Computed values

SrLaF₅ (space group C2/c) by DFT (r2SCAN) → average distance between La and its 8 nearest neighbours 2.406 Å